DFT results

* Si(nPr)Cl3 adsorbed on bare θ-TaN(0001), ending in Ta, coverage 1.12 per nm², intact: rev-vdW-DF2 (remark: the surface is metastable, as it has a lower form; at best metastable, as a reacted form is lower in r2SCAN+rVV10) shortest bond length between an Cl atom of the adsorbate and an Ta atom of the surface 2.68 angstrom
* Ta(110) with adsorbed Cl2 and no other surface species or termination layer, coverage 0.81 per nm², reacted: split into 2 × Cl (on Ta), 1 Cl-Cl bond opened: rev-vdW-DF2 shortest bond length between an Cl atom of the adsorbate and an Ta atom of the surface 2.57 angstrom